{"compound": "intermediate in the aqueous oxidation of the Si-C bond of Si(OSiH3)(OH)2-CH3 (a cluster model of a low-k organosilicate) by HO2⁻", "system": "3 further explicit waters, etchant at 1 mol/L, multistep oxidation; at this point: adduct", "method": "ωB97M-V/SMD//B3LYP-D4", "Si-C Wiberg bond order (bond to the leaving group)": 0.76, "intrinsic atomic orbital charge on the central Si [e]": 1.76, "intrinsic atomic orbital charge on the leaving C [e]": -0.92}
{"compound": "second intermediate in the aqueous cleavage of the Si-C bond of SiF3-CH2NH2 (a cluster model of a low-k film, as made or after a plasma) by HF2⁻", "system": "3 further explicit waters, etchant at 1 mol/L, associative path; at this point: adduct", "method": "ωB97M-V/SMD//B3LYP-D4", "Si-C Wiberg bond order (bond to the leaving group)": 0.64, "intrinsic atomic orbital charge on the central Si [e]": 1.91, "intrinsic atomic orbital charge on the leaving C [e]": -0.58}